Computed values

Fe3Zn (Cmmm, #65)
functional: rev-vdW-DF2
remark: doubtful
total magnetic moment per atom: 0.65 μB/atom

CaPdGa2Sn (Fmm2, #42)
functional: MS2
D(E) averaged from about 0.4 eV below to about 0.4 eV above EF: 0.351 states/eV per atom

InGa5AlSb7 (R3m, #160)
functional: DFT-r2SCAN
V/N: 29.8 A^3/atom

Cd2CuZnO4 (P-42m, #111)
functional: DFT-HSE06
modulus of rigidity (Hill average): 26.36 GPa
Hill-averaged Young's modulus: 72.36 GPa
max. Γ phonon freq. (computed cell): 563.6 cm-1
largest on-site spin moment: 0.760 μ_B
ν (Hill average): 0.373
longitudinal sound velocity vl (polycrystalline): 4.500 km/s

Pt4Ni (I4/m, #87)
functional: EAM (force field)
V/N: 14.1 A^3/atom

FeC2N2SeS (Cm, #8)
functional: r²SCAN+rVV10
remark: not the ground state
lowest zone-centre optic mode frequency (negative when imaginary): 93.25 cm-1

Sc6Ga2N (Fm-3m, #225), (001) in-plane biaxial strain of +1%, no out-of-plane cell relaxation
functional: DFT (LDA)
D(E) averaged from about 0.2 eV below to about 0.2 eV above EF: 0.868 states/eV per atom

MoIr3 (P63/mmc)
functional: DFT-HSE06
lowest zone-centre optic mode frequency (negative when imaginary): 104.4 cm-1

half-Heusler TaRuSb, under uniaxial strain of +3.6% in the [001] direction
functional: DFT-HSE06
theoretical band-gap energy: 1.19 eV

LaCu2Ag3 (P6/mmm, #191), cell parameters taken from LaPt2Ag3
functional: BLYP
theoretical band-gap energy: 0.00 eV

W3Pt6CoCu2 (Cmmm)
functional: DFT-r2SCAN
average nearest-neighbor distance around Co (CN = 12): 2.712 Å

HfMoB4 (Immm, #71)
functional: DFT-PBEsol
formation energy per atom: -0.72 eV atom⁻¹